Computed values

According to LAK on r2SCAN geometries, an O atom (bonded to 2 In and 1 Ga; 3.26 Å from the defect) at interstitial H (charge +1; as a hydroxyl; nearest metals In at 2.6 Å, In at 2.6 Å, In at 2.8 Å, Ga at 3.3 Å and In at 3.3 Å) in InGaZnO₄ (amorphous) (remark: such values missed their lab check; a learned potential made the glass) has a ¹⁷O quadrupole coupling C_Q (eQV_zz/h) of 3.06 MHz.